Crystal	Space group	Case	Theory	Result	experiment
Re₃TaTi	Fmm2	-	AM05	density of states within about 0.2 eV of the Fermi level 0.621 states/eV per atom	-
Xe	P6₃/mmc	at 2 GPa	r2SCAN+D3(BJ)	computed band gap 7.14 eV	Xe (solid) at ambient pressure: band gap 9.3 eV (at normal density)